GGA-PBE gives the (100) surface plane of LaCuOTe (lanthanum copper oxytelluride) (space group P4/nmm) (4.2 Å film) an average nearest-neighbor distance of 2.383 angstrom, a film thickness (nucleus to nucleus) of 3.350 angstrom and a minimum nearest-neighbour distance of 2.255 angstrom.
GGA-PBE predicts that a (11$\bar{2}$0)-oriented SrAl$_{2}$Si$_{2}$ surface (space group P$\bar{3}$m1) (4.2 Å film) has an E$_{surf}$ of 0.8 J/m².